Simulation summary

IrSn2/4H-SiC (0001) Schottky contact | r2SCAN | interface energy 1.61 J/m²